Calculated properties

When NiRhCo2 (No. 156) is calculated with GGA-PBEsol, the average volume per atom is 11 Å3/atom.
When RbPF6 (R-3) is calculated with GGA-PBEsol, the C33 is 34.37 GPa, the C44 is 5.05 GPa, the Hill-averaged Poisson ratio is 0.279, the aggregate compressional wave velocity V_P is 2.614 km/s, the polycrystalline transverse sound velocity is 1.447 km/s and the Debye temperature from elastic constants is 195.4 K.